Simulation summary

Crystal; Space group; System; Functional; Result
Ir3Rh; I4/mmm; (100) surface, 5.7 Å film; PBEsol; surface energy 3.2 J/m2
Fe2P2S3Se3; Cm; -; HSE06; largest spin moment on one atom 3.551 μB